Computed values

1. dried amorphous SiO2, with strained, exposed Si and 1.4 free OH per nm², surface O atom (bonded to Si, and to B of the adsorbate; 0.9 Å below the adsorbate-free surface's top heavy atom) beside reacted BCl3 (split into BCl2 (on O) and Cl (on Si)), coverage 0.69 per nm²: r2SCAN+rVV10 (remark: one small patch, and a learned potential made the glass; the surface is metastable, as it has a lower form; other products may be lower) bond length O-Si 1.64 Å, bond length O-B (to the adsorbate) 1.33 Å